According to r²SCAN, RaSrPd2O6 [P3m1] has a volume of 15 Å³ per atom.

According to r²SCAN, RhZr2Ge [P21/m] (remark: without LO-TO splitting) has a highest optical phonon frequency at Γ of 222 cm^-1.

According to PBEsol, ZnLiRbTe2 [P3m1] has a bulk modulus B of 26 GPa.

At the vdW-DF2 level, PdNiMg2 [Fm-3m] shows a volume of 16 Å³ per atom.

According to HSE06, Zr2Sb [P4/nmm] has a theoretical band gap of 0.0 eV.

According to MACE-MPA-0 (machine-learned potential), AuPd2Sc3 [P4/mmm] has a lowest optical phonon frequency at Γ (imaginary shown as negative) of 55.14 cm^-1.

According to r²SCAN, strontium disulfide (SrS2) [Immm] has a volume of 27 Å³ per atom.

According to PBEsol, Heusler TiCo2Al [Fm-3m] (remark: without LO-TO splitting) has a highest optical phonon frequency at Γ of 352 cm^-1.

At the PET-OMAD-S (machine-learned potential) level, CdAg2SiSe3Te [Cm] (ε_biax = -3% in the (100) plane) shows a volume of 25 Å³ per atom.

According to optPBE-vdW, NaBaAs [P63/mmc] has a formation enthalpy of -0.8 eV per atom.

According to PBEsol, RhW4 [R-3m] (remark: without LO-TO splitting) has a highest optical phonon frequency at Γ of 190 cm^-1.

According to PBEsol, Al2GaFe3 [P4/mmm] has a net magnetization of 0.3 μB per atom.